DFT results

Q: What does DFT-r2SCAN give for an O atom (bonded to 2 In and 1 Zn; to 3 In and 1 Zn without the defect; 3.27 Å from the defect) at interstitial H (charge -1; as a hydroxyl; nearest metals In at 2.6 Å, Ga at 2.6 Å, Ga at 3.1 Å, In at 3.3 Å and Ga at 3.4 Å) in amorphous InGaZnO4 of low density (5.53 g/cm³) (remark: not checked against measurements; a learned potential made the glass; metals trap two of the electrons, and in HSE06 such forms are almost never as stable as charge +1; without the cell's charged background, about 0.2 eV higher per unit of positive charge; with the core hole its sign may differ)?
A: The initial-state O 1s binding-energy shift (relative to its element's mean in the defect-free film) is -0.41 eV and the initial-state O 1s binding-energy shift (relative to the same atom without the defect) is -0.59 eV.